With r²SCAN, we obtain for ordered In0.25Al0.75N (Cm) a calculated smallest direct gap of 2.625 eV.